Calculated properties

According to rev-vdW-DF2, solid Co(C12H28NP2Se2)2 (C12H28NP2Se2 has SMILES CC(C)P(=[Se])(N=P([Se-])(C(C)C)C(C)C)C(C)C) (molecular crystal, space group P-1, 2 formula units per primitive cell) (remark: this method missed its lab check on differences between like compounds; this functional's sublimation energies depend on the pseudopotentials) has a sublimation energy excluding zero-point and thermal contributions of 213.5 kJ/mol, a molar enthalpy of sublimation at T = 298 K, taken as the electronic sublimation energy minus 2RT of 208.5 kJ/mol, a cohesive energy of the crystal relative to unrelaxed molecules of 226.8 kJ/mol and an intramolecular energy change on going from the crystal conformation to the relaxed gas-phase conformation of -13.3 kJ/mol.
According to LAK on r²SCAN geometries, an H atom (of a hydroxyl; nearest O at 0.971 and 2.47 Å; its O has Zn at 2.23 Å (which has 5 O), Ga at 2.32 Å (5 O), In at 2.39 Å (6 O), In at 2.45 Å (6 O)) at an O vacancy holding two H (charge +2; as one H on metal and a hydroxyl; the missing O was bonded to 1 In and 2 Ga; nearest metals Ga at 1.9 Å, In at 2.1 Å, Ga at 2.5 Å, In at 3.1 Å and Ga at 3.5 Å) in amorphous multicomponent oxide with In, Ga and Zn cations in a mole ratio of 2:3:1 (remark: such values missed their lab check, which had only other elements; a learned potential made the glass) has a ²H NMR quadrupolar coupling parameter C_Q of 0.287 MHz and a ηQ of 0.01.
At the rev-vdW-DF2//r²SCAN+rVV10 level, the ligand transfer O* + PF5 → O-PF4* + F*, which hands F to a top Mo atom (originally bonded to 6 O) on bare (010) surface of α-MoO3 (1.29 nm² cell) (remark: not checked against measurements; the ligand ends on another atom; the slab may be too thin) shows a product energy with respect to the separated reactants of 0.58 eV.
According to transition-state theory on r²SCAN+rVV10, the etch step *MoCl + *Cl → MoCl2(g) (the Mo is an adatom, and takes Cl from the terrace) on Mo(110) with 3.6 Cl per nm² on its terrace (1.12 nm² cell) (remark: not checked against measurements; a higher saddle may lie on the way; the products lie above the transition state) has a log10 of the barrier-crossing rate constant in s⁻¹ at 25 °C of 7.1, a log10 of the barrier-crossing rate constant in s⁻¹ at 250 °C of 9.6 and a log10 of the barrier-crossing rate constant in s⁻¹ at 600 °C of 11.0.
At the DLPNO-CCSD(T)/CBS//B3LYP-D4 plus ωB97M-V/SMD solvation level, F⁻ cleavage of Si-C in SiF3-CH2OH(aq), a cluster model of a low-κ film as made or after plasma (3 further explicit waters, etchant at 1 mol/L, associative path) (remark: this method missed its lab check) shows an activation free energy at 25 °C (largest rise from the reactants or any earlier minimum) of 133.5 kJ/mol and a log10 of the per-bond transition state theory rate in s⁻¹ at 25 °C in 1 M etchant of -10.6.
At the HSE06 level, the Ta-Ca pair (Ta_Hf–Ca_Hf) in monoclinic hafnium oxide (charge 0, spin 1/2, about C1 symmetry, nucleus: Hf with 7 O at 2.04 to 2.26 Å, 3.98 Å from the atom with the most spin) (remark: this charge is never the stable one) shows a Voronoi spin population of the atom of 0.006 electrons, an integrated p spin density inside the atomic PAW sphere of 0.002 electrons and an atomic d spin population ρd (PAW sphere) of 0.003 electrons.
At the rev-vdW-DF2 on r²SCAN+rVV10 geometries level, a single H2 molecule on an intact free-standing monolayer of trigonal-prismatic (1H) WSe2 (remark: r2SCAN+rVV10 missed its lab check on the few such cases measured) shows an Ead at the equilibrium physisorption distance (negative means bound) of -0.063 eV.
At the PBEsol (partly with r²SCAN force constants) + T-matrix and Boltzmann transport level, a Pb substitutional on Ga in wurtzite gallium nitride in P63mc, No. 186 (charge -1, no free-carrier scattering, 1e20 defects/cm³, averaged over directions) (remark: the same calculation in r2SCAN missed its lab check on dopants that give free carriers; the defect's scattering is probably a little low) shows a κL at 200 K of 93.9 W/(m K), a κL at 400 K of 60.2 W/(m K) and a κL at 600 K of 46.1 W/(m K).
At the ωB97M-V/SMD//B3LYP-D4 level, the cleavage by OH⁻ with N(CH3)4⁺ of the Si–N bond of Si(OSiH3)3–NHSiH3, a silicon oxynitride cluster, in aqueous medium (3 further explicit waters, etchant at 1 mol/L, its parts already together, associative path) (remark: this method missed its lab check; ωB97M-V's Si-N barriers are far below those from measured etch rates) shows a gas-phase electronic energy component of the Gibbs free energy of activation at 25 °C of 21.5 kJ/mol, a solvation contribution to the Gibbs free energy of activation (implicit solvent, 25 °C) of 42.1 kJ/mol, a ΔZPE‡ at 25 °C of -13.0 kJ/mol, a thermal enthalpy contribution to the Gibbs free energy of activation at 25 °C of -0.9 kJ/mol and an entropy correction (-TΔS) to the Gibbs activation energy at 25 °C of 1.9 kJ/mol.
According to r2SCAN, the 10 O atoms (those within 4 Å of the defect) at interstitial H (charge -1; as H on metal; nearest metals Zn at 1.7 Å, Zn at 1.7 Å, Zn at 2.6 Å, In at 2.6 Å and In at 3.3 Å) in non-crystalline In-Zn oxide of metal composition In:Zn = 1:5 (remark: not checked against measurements; a learned potential made the glass; usually not the lowest form at this charge; without the cell's charged background, about 0.2 eV higher per unit of positive charge) has an average O 1s XPS binding-energy shift (initial-state approximation, referenced to the same atoms without the defect) of 0.16 eV.
At the ωB97M-V/C-PCM//B3LYP-D4 level, the cleavage of the Ga–O bond by H2O2 (O–O bond retained) in water for the Ga(OH)F(H2O)-OGa(OH)2(H2O) cluster model of Ga2O3 (3 further explicit waters, etchant at 1 mol/L, a path on which the metal first binds the new group) (remark: this method missed its lab check; includes the metal's uptake of water; the metal may hold too few waters; forms with a further bridge, which can be much lower, were left out) shows a ΔGRC relative to isolated reactants (T = 25 °C) of -26.6 kJ/mol, a Gibbs free energy of the first transition state (Ga-O bond formation) relative to the separated reactants at 25 °C of -5.2 kJ/mol, a Gibbs free energy of the first intermediate (bond intact, new non-water ligand on the metal) relative to the separated reactants at 25 °C of -19.7 kJ/mol, a free energy at 25 °C of the second activated complex (2 hydrogen transfers) relative to the sum of the individual reactant free energies of 12.6 kJ/mol, a relative Gibbs energy ΔG of INT2 (bond uncleaved, incoming non-water group bound to the metal, 25 °C, separated reactants as zero) of -31.8 kJ/mol and a G(TS3, Ga-O breaking + H transfer) − G(separated reactants) at 25 °C of 11.6 kJ/mol.
According to BEEF-vdW on rev-vdW-DF2 geometries, an ordered monolayer of the alcohol C4H10O (R-OH → RO* + H*, R = butyl, H* on a surface anion) on adsorbate-free rutile-type SnO2(110) (2.33 molecules per nm², 1 per cell) (remark: not checked against measurements; sensitive to the slab's thickness) has a monolayer formation energy per molecule from the uncoated substrate and the vapor (negative values favorable) of -1.63 eV.
At the HSE06-D3(BJ) on r²SCAN+rVV10 geometries level, a bilayer of GaSe-type GaInSe2 (Se-In-Ga-Se from the bottom) on GaSe-type GaInSe2 (Se-Ga-In-Se from the bottom) midway between AbbA BaaB and AbbA CbbC stacking (sites lettered from the bottom, anions in capitals) (remark: not checked against measurements; sensitive to the layer spacing, which this method didn't relax) shows an energy relative to AbbA BaaB stacking of 21.75 meV per unit cell.
According to harmonic transition-state theory on RPBE//rev-vdW-DF2, iodine loss from adsorbed SiI3 (SiI3* → SiI2* + I*) on the Mo/Si-terminated (110) slab of tetragonal MoSi2 has a log10 of the forward rate constant in s⁻¹ at 200 °C of 7.7, a log10 of the forward rate constant in s⁻¹ at 300 °C of 8.6, a log10 of the forward rate constant in s⁻¹ at 400 °C of 9.3 and a log10(k_rev/s⁻¹) at 300 °C, per site at unit coverages of 7.6.
According to CCSD(T)//ωB97X-D3(BJ), the protolytic elimination of HI from Ta(NH2)I4 + NH3 to form Ta(NH2)2I3 in the gas phase (remark: the same calculation in ωB97M-V missed its lab check on activation energies; its basis overbinds saddles with such heavy atoms, so the barrier is probably too low) has an enthalpy change at 298 K from the separated reactants to the singlet activated complex of step 2 of 2 of 21.6 kJ/mol.
At the HSE06 on r²SCAN geometries level, a Ga atom (bonded to 4 O; 3.82 Å from the defect) at an O vacancy (charge +2; the missing O was bonded to 2 In and 1 Ga; nearest metals Ga at 2.4 Å, In at 2.4 Å, In at 2.4 Å, Zn at 3.0 Å and In at 3.6 Å) in amorphous multicomponent oxide with In, Ga and Zn cations in a mole ratio of 1:2:1 (remark: such values missed their lab check; a learned potential made the glass) shows a ⁷¹Ga C_Q of 12.4 MHz.